Simulation summary

Task: estimate the PBE result for the (10-10) surface plane of HfTi2N3 [P-3m1] (8.0 Å thick layer).
Answer: average nearest-neighbor distance ⟨d_NN⟩ 2.033 Å, film thickness (nucleus to nucleus) 6.819 Å and separation of the closest pair of atoms 1.954 Å

Task: estimate the PBE+D3(BJ) result for a sheet of Sn2S3Se [Pm] (2 layers).
Answer: average nearest-neighbor distance ⟨d_NN⟩ 2.608 Å, thickness between the outermost atoms 9.005 Å and average interlayer spacing 5.998 Å

Q: What does LDA give for the (11-20) surface of ScGaN2 [R-3m] (4.6 Å film)?
A: The average nearest-neighbor distance ⟨d_NN⟩ is 2.019 Å, the film thickness (nucleus to nucleus) is 3.065 Å and the separation of the closest pair of atoms is 1.964 Å.

Q: What does PBE give for a (100) film of MgZnF4 (about 13 Å thick ({110} on the underlying tetragonal axes), with Br for the outermost F)?
A: The average nearest-neighbor distance ⟨d_NN⟩ is 2.072 Å, the thickness between the outermost atoms is 14.36 Å and the first-neighbor distance from a substitutional site to the film's host atoms is 2.515 Å.